At the r²SCAN+rVV10 level, Bi12Ir4Sr in Im-3 shows an ε_2 at 3 eV excluding the intraband (Drude) term of 18 and an ε_2 at 5 eV excluding the intraband (Drude) term of 7.3.

According to DFT-r2SCAN, AlAu14Ag in P4/mmm has an ε_2 at 0.5 eV excluding the intraband (Drude) term of 87, an ε_2 at 0.75 eV excluding the intraband (Drude) term of 33, an ε_2 at 1 eV excluding the intraband (Drude) term of 14, an ε_2 at 1.25 eV excluding the intraband (Drude) term of 8.8, an ε_2 at 1.5 eV excluding the intraband (Drude) term of 5.7 and an ε_2 at 2 eV excluding the intraband (Drude) term of 2.9.

At the DFT-r2SCAN level, RhTaTi3 in C2/m shows an ε_2 at 3 eV excluding the intraband (Drude) term of 17 and an ε_2 at 5 eV excluding the intraband (Drude) term of 10.

At the r²SCAN+U+rVV10 level, CdCu2Cs3Br9 in P-3m1 shows an ε_2 at 3 eV excluding the intraband (Drude) term of 0.75 and an ε_2 at 5 eV excluding the intraband (Drude) term of 1.0.

At the DFT-r2SCAN level, Y2Rh3Au in R-3m shows an ε_2 at 0.5 eV excluding the intraband (Drude) term of 64, an ε_2 at 0.75 eV excluding the intraband (Drude) term of 58, an ε_2 at 1 eV excluding the intraband (Drude) term of 46, an ε_2 at 1.25 eV excluding the intraband (Drude) term of 38, an ε_2 at 1.5 eV excluding the intraband (Drude) term of 30 and an ε_2 at 2 eV excluding the intraband (Drude) term of 27.

At the DFT-r2SCAN level, Fe3W in Immm shows an ε_2 at 3 eV excluding the intraband (Drude) term of 20 and an ε_2 at 5 eV excluding the intraband (Drude) term of 12.

According to DFT-r2SCAN, AlZn2Pt3 in Cmmm has an ε_2 at 3 eV excluding the intraband (Drude) term of 12 and an ε_2 at 5 eV excluding the intraband (Drude) term of 6.2.

At the DFT-r2SCAN level, LaPdAuGe2 in P4/nmm shows an ε_2 at 3 eV excluding the intraband (Drude) term of 11 and an ε_2 at 5 eV excluding the intraband (Drude) term of 7.7.

According to DFT-r2SCAN, Mo5Ta4Hf in P4/mmm has an ε_2 at 0.5 eV excluding the intraband (Drude) term of 69, an ε_2 at 0.75 eV excluding the intraband (Drude) term of 35, an ε_2 at 1 eV excluding the intraband (Drude) term of 30, an ε_2 at 1.25 eV excluding the intraband (Drude) term of 29, an ε_2 at 1.5 eV excluding the intraband (Drude) term of 17 and an ε_2 at 2 eV excluding the intraband (Drude) term of 15.

At the r²SCAN+rVV10 level, IrPtS4 in C2/m shows an ε_2 at 3 eV excluding the intraband (Drude) term of 13 and an ε_2 at 5 eV excluding the intraband (Drude) term of 6.1.

At the DFT-r2SCAN level, Ba2Ca6Rh in Fm-3m shows an ε_2 at 0.5 eV excluding the intraband (Drude) term of 65, an ε_2 at 0.75 eV excluding the intraband (Drude) term of 32, an ε_2 at 1 eV excluding the intraband (Drude) term of 17, an ε_2 at 1.25 eV excluding the intraband (Drude) term of 13, an ε_2 at 1.5 eV excluding the intraband (Drude) term of 9.7 and an ε_2 at 2 eV excluding the intraband (Drude) term of 9.9.

At the DFT-r2SCAN level, SnZn3Au4La2 in P-4m2 shows an ε_2 at 0.5 eV excluding the intraband (Drude) term of 108, an ε_2 at 0.75 eV excluding the intraband (Drude) term of 62, an ε_2 at 1 eV excluding the intraband (Drude) term of 37, an ε_2 at 1.25 eV excluding the intraband (Drude) term of 26, an ε_2 at 1.5 eV excluding the intraband (Drude) term of 20 and an ε_2 at 2 eV excluding the intraband (Drude) term of 16.

At the DFT-r2SCAN level, NiCu2S4 in Imma shows an ε_2 at 3 eV excluding the intraband (Drude) term of 7.4 and an ε_2 at 5 eV excluding the intraband (Drude) term of 3.4.

At the DFT-r2SCAN level, Al3ZnCa3Ge2 in P-62m shows an ε_2 at 0.5 eV excluding the intraband (Drude) term of 22, an ε_2 at 0.75 eV excluding the intraband (Drude) term of 9.5, an ε_2 at 1 eV excluding the intraband (Drude) term of 19, an ε_2 at 1.25 eV excluding the intraband (Drude) term of 36, an ε_2 at 1.5 eV excluding the intraband (Drude) term of 33 and an ε_2 at 2 eV excluding the intraband (Drude) term of 27.

At the DFT-r2SCAN level, Ga5AuMg6 in Cmmm shows an ε_2 at 3 eV excluding the intraband (Drude) term of 15 and an ε_2 at 5 eV excluding the intraband (Drude) term of 2.3.

At the DFT-r2SCAN level, Cu9Mn3La2P7 in P-6 shows an ε_2 at 3 eV excluding the intraband (Drude) term of 16 and an ε_2 at 5 eV excluding the intraband (Drude) term of 8.4.

According to DFT-r2SCAN, Rh3CaGe7 in R-3c has an ε_2 at 0.5 eV excluding the intraband (Drude) term of 39, an ε_2 at 0.75 eV excluding the intraband (Drude) term of 24, an ε_2 at 1 eV excluding the intraband (Drude) term of 35, an ε_2 at 1.25 eV excluding the intraband (Drude) term of 26, an ε_2 at 1.5 eV excluding the intraband (Drude) term of 26 and an ε_2 at 2 eV excluding the intraband (Drude) term of 23.

According to DFT-r2SCAN, AlIn2Sr2 in C2/m has an ε_2 at 0.5 eV excluding the intraband (Drude) term of 26, an ε_2 at 0.75 eV excluding the intraband (Drude) term of 21, an ε_2 at 1 eV excluding the intraband (Drude) term of 19, an ε_2 at 1.25 eV excluding the intraband (Drude) term of 22, an ε_2 at 1.5 eV excluding the intraband (Drude) term of 26 and an ε_2 at 2 eV excluding the intraband (Drude) term of 21.

According to DFT-r2SCAN, Al4Ag4Sr3 in I-43m has an ε_2 at 3 eV excluding the intraband (Drude) term of 7.7 and an ε_2 at 5 eV excluding the intraband (Drude) term of 3.9.

At the r²SCAN+rVV10 level, BiLa6As5 in C2/m shows an ε_2 at 0.5 eV excluding the intraband (Drude) term of 9.9, an ε_2 at 0.75 eV excluding the intraband (Drude) term of 10, an ε_2 at 1 eV excluding the intraband (Drude) term of 9.9, an ε_2 at 1.25 eV excluding the intraband (Drude) term of 9.3, an ε_2 at 1.5 eV excluding the intraband (Drude) term of 9.3 and an ε_2 at 2 eV excluding the intraband (Drude) term of 8.3.

At the DFT-r2SCAN level, CuPd2Y2 in C2/m shows an ε_2 at 3 eV excluding the intraband (Drude) term of 11 and an ε_2 at 5 eV excluding the intraband (Drude) term of 6.6.

According to DFT-r2SCAN, InAu4Ti3 in P4/mmm has an ε_2 at 0.5 eV excluding the intraband (Drude) term of 59, an ε_2 at 0.75 eV excluding the intraband (Drude) term of 45, an ε_2 at 1 eV excluding the intraband (Drude) term of 33, an ε_2 at 1.25 eV excluding the intraband (Drude) term of 30, an ε_2 at 1.5 eV excluding the intraband (Drude) term of 27 and an ε_2 at 2 eV excluding the intraband (Drude) term of 17.

At the DFT-r2SCAN level, MnCu2Al3 in P4/mmm shows an ε_2 at 0.5 eV excluding the intraband (Drude) term of 55, an ε_2 at 0.75 eV excluding the intraband (Drude) term of 49, an ε_2 at 1 eV excluding the intraband (Drude) term of 31, an ε_2 at 1.25 eV excluding the intraband (Drude) term of 35, an ε_2 at 1.5 eV excluding the intraband (Drude) term of 34 and an ε_2 at 2 eV excluding the intraband (Drude) term of 25.

At the DFT-r2SCAN level, Al5Mg7Ba in Imm2 shows an ε_2 at 0.5 eV excluding the intraband (Drude) term of 127, an ε_2 at 0.75 eV excluding the intraband (Drude) term of 90, an ε_2 at 1 eV excluding the intraband (Drude) term of 64, an ε_2 at 1.25 eV excluding the intraband (Drude) term of 48, an ε_2 at 1.5 eV excluding the intraband (Drude) term of 37 and an ε_2 at 2 eV excluding the intraband (Drude) term of 22.

According to DFT-r2SCAN, Sn3YBa in Cmcm has an ε_2 at 3 eV excluding the intraband (Drude) term of 15 and an ε_2 at 5 eV excluding the intraband (Drude) term of 7.2.

According to DFT-r2SCAN, Y2Pd9In in P4/mmm has an ε_2 at 0.5 eV excluding the intraband (Drude) term of 68, an ε_2 at 0.75 eV excluding the intraband (Drude) term of 35, an ε_2 at 1 eV excluding the intraband (Drude) term of 23, an ε_2 at 1.25 eV excluding the intraband (Drude) term of 16, an ε_2 at 1.5 eV excluding the intraband (Drude) term of 18 and an ε_2 at 2 eV excluding the intraband (Drude) term of 23.

At the DFT-r2SCAN level, HoAl3 in R-3m shows an ε_2 at 0.5 eV excluding the intraband (Drude) term of 58, an ε_2 at 0.75 eV excluding the intraband (Drude) term of 39, an ε_2 at 1 eV excluding the intraband (Drude) term of 31, an ε_2 at 1.25 eV excluding the intraband (Drude) term of 32, an ε_2 at 1.5 eV excluding the intraband (Drude) term of 33 and an ε_2 at 2 eV excluding the intraband (Drude) term of 29.

According to DFT-r2SCAN, YPd2Ga in R-3m has an ε_2 at 3 eV excluding the intraband (Drude) term of 6.9 and an ε_2 at 5 eV excluding the intraband (Drude) term of 6.4.

According to DFT-r2SCAN, Au9Ca3Sb2 in Immm has an ε_2 at 0.5 eV excluding the intraband (Drude) term of 83, an ε_2 at 0.75 eV excluding the intraband (Drude) term of 67, an ε_2 at 1 eV excluding the intraband (Drude) term of 48, an ε_2 at 1.25 eV excluding the intraband (Drude) term of 35, an ε_2 at 1.5 eV excluding the intraband (Drude) term of 25 and an ε_2 at 2 eV excluding the intraband (Drude) term of 19.

According to DFT-r2SCAN, AuCo4Nb in F-43m has an ε_2 at 3 eV excluding the intraband (Drude) term of 17 and an ε_2 at 5 eV excluding the intraband (Drude) term of 9.3.

According to DFT-r2SCAN, Rh2ScP2 in I4/mmm has an ε_2 at 3 eV excluding the intraband (Drude) term of 11 and an ε_2 at 5 eV excluding the intraband (Drude) term of 8.2.

According to DFT-r2SCAN, OsEr3 in Pnma has an ε_2 at 0.5 eV excluding the intraband (Drude) term of 71, an ε_2 at 0.75 eV excluding the intraband (Drude) term of 49, an ε_2 at 1 eV excluding the intraband (Drude) term of 37, an ε_2 at 1.25 eV excluding the intraband (Drude) term of 25, an ε_2 at 1.5 eV excluding the intraband (Drude) term of 18 and an ε_2 at 2 eV excluding the intraband (Drude) term of 20.